Computed values

| Crystal | Symmetry | System | Theory | Remark | Result |
|---|---|---|---|---|---|
| Ga2O3 in the amorphous phase | - | O atom (bonded to 3 Ga at 1.82 to 1.98 Å) (the higher in coupling of 2 such), quenched sample no. 5, free of defects | LAK on r2SCAN geometries | such values missed their lab check; a learned potential made the glass; the sign means little, as η is near 1 | ¹⁷O quadrupole coupling C_Q (eQV_zz/h) 4.91 MHz |
| H-covered Ge(100)-(2×1) at 1 ML (one H per dimer atom) | - | reaction Ge-H* + Zr(NMe2)4 → Ge-Zr(NMe2)3* + HNMe2 (ligand exchange on a hydrogen-ended surface), A = 1.28 nm² per surface cell | rev-vdW-DF2//r2SCAN+rVV10 | not checked against measurements | precursor-state adsorption energy before reaction (negative = bound) -0.60 eV; ΔE_rxn from the separated reactants to the separated products -0.53 eV; energy change from separated reactants to products still adsorbed on the surface -0.97 eV; ΔE_des of the gaseous product 0.44 eV |
| amorphous HfO2 on amorphous In2O3 | - | N on O's site with added H (charge +6; 4.6 Å into the amorphous In2O3 from the interface; nearest its centre are O at 1.5 Å, H at 1.7 Å and N at 1.7 Å) in a stack | PBEsol on HSE06 geometries | atoms' shifts narrowly missed their lab check; one small model of the interface; includes a wider rearrangement of the stack; an unsure alignment; atoms move off their sites | initial-state O 1s BE with the defect minus that without it, for one atom 4.0 Å from the defect center 0.67 eV; initial-state In 3d BE with the defect minus that without it, for one atom 4.1 Å from the defect center 0.08 eV; initial-state O 1s BE with the defect minus that without it, for one atom 4.1 Å from the defect center -0.01 eV; initial-state O 1s BE with the defect minus that without it, for one atom 4.2 Å from the defect center 0.44 eV; initial-state In 3d BE with the defect minus that without it, for one atom 4.3 Å from the defect center 0.48 eV |
| reaction Ru(CH3)Cp(CO)2* → Ru(CH2)Cp(CO)2* + H* on Ru(0001) precovered with 7.5 NH per nm² | - | in-plane cell area 1.59 nm² | r2SCAN+rVV10//rev-vdW-DF2 | the same calculation in rev-vdW-DF2 missed its lab check on clean surfaces' barriers; the layer has a lower arrangement that the search missed | activation barrier relative to the adsorbed reactant 1.03 eV; energy of the activated complex relative to the reactant in the gas phase -1.74 eV; TS energy shift, covered minus clean surface, gas-referenced 1.34 eV |
| MoP | P-6m2 | substitutional tantalum impurity at the molybdenum site, rich limits from the elemental reference phases or the onset of spontaneous vacancy formation, neglecting secondary compound phases | DFT (r2SCAN) | not checked against measurements | solution energy of Ta under Mo-rich conditions, relative to bulk Ta -0.36 eV; solution energy of Ta under P-rich conditions, relative to bulk Ta -1.77 eV |
| Y2Si2O7 glass | - | one H2O molecule, single-cell bottleneck, center-to-nearest-atom distance 1.81 Å in the pristine glass, closest approach 1.35 Å between H and O | transition-state theory on r2SCAN+rVV10 | not checked against measurements; a learned potential made the glass; bonds of the glass change; may hold only below about 10^-6 Pa; for the intact gas, which may also react with the glass; the gas reacts beyond the saddle; a lower path may be missing; uncertain by an order of magnitude or more; a real film may be far more permeable | base-10 logarithm of the gas permeability of that cell in mol/(m·s·Pa) at 25 °C in the dilute limit -46.1 |
| near-interface V_O, monoclinic HfO2(001) on amorphous SiO2 | - | 2.5 Å from interface 1 in m-HfO2 | HISS | one site in one model; the same calculation in HSE06 missed its lab check | ε(+2/0) − E_VBM (monoclinic HfO2) 4.13 eV; ε(0/-1) − E_VBM (monoclinic HfO2) 5.83 eV; ε(-1/-2) − E_VBM (monoclinic HfO2) 6.29 eV |
| gaseous Cu(NH2) | - | name: amidocopper | binary-encounter-Bethe (BEB) theory on G0W0 levels//ωB97X-D3(BJ) | not checked against measurements | Maxwellian EII rate coefficient at kT_e = 2 eV 3.4e-16 m³/s; Maxwellian EII rate coefficient at kT_e = 3 eV 2.1e-15 m³/s; Maxwellian EII rate coefficient at kT_e = 5 eV 1.1e-14 m³/s; Maxwellian EII rate coefficient at kT_e = 10 eV 5e-14 m³/s |
| the reaction MoCp(CO)2(NO)* → Mo(cyclo[CCHCHCHCH])(CO)2(NO)* + H* on Mo(110) precovered with 6.8 O per nm² | - | 1.75 nm² cell | rev-vdW-DF2 | this method missed its lab check on clean surfaces' barriers; the barrier may be too high, as the path starts above the reactants' lowest state | energy of the activated complex relative to the reactant in the gas phase -3.57 eV; TS energy shift, covered minus clean surface, gas-referenced 0.56 eV |
| α-cristobalite SiO2(101) with 4.9 single silanols per nm² | - | band of the O-H stretch of weakly hydrogen-bonded OH bonded to Si (the lower in wavenumber of 2 such; one mode per cell) at the reacting site before the step In-O-H* + HfCl4 → In-O-HfCl3* + HCl (earlier: InMe3 binds at O-H and loses Me as CH4, then H2O replaces the grafted group's Me with OH, releasing CH4 (twice)), 1.6 nm² cell | rev-vdW-DF2 | - | average interatomic distance in the bonds that stretch 0.980 Å |
| amorphous Si3N4 slab bearing 4.3 NH2 and 4.3 NH per square nanometer of surface | - | band of the Si-N stretch of NH2 bonded to Si (the lower in wavenumber of 2 such; one mode per cell) at the reacting site after the step N-H* + HfCl4 → N-HfCl3* + HCl, in-plane cell area of 1.2 nm² | r2SCAN+rVV10 | one small patch, and a learned potential made the glass; the product may have lower forms | average interatomic distance in the bonds that stretch 1.729 Å; bond-projected interatomic force constant in Cartesian coordinates 19.8 eV/Å²; assigned motion's contribution to the vibrational band 73 % |
| formation of SiH2Cl* and Cl* from SiH2Cl2* on the Co/Si-terminated CoSi(100) slab with CO preadsorbed at a surface density of 3.4 nm⁻² | - | in-plane cell area 1.17 nm² | rev-vdW-DF2 | this method missed its lab check on clean surfaces' barriers; the barrier may be too high, as the path starts above the reactants' lowest state | activation barrier relative to the adsorbed reactant 0.65 eV; Ea,rev (from separately adsorbed products) 0.90 eV; energy of the activated complex relative to the reactant in the gas phase -1.11 eV |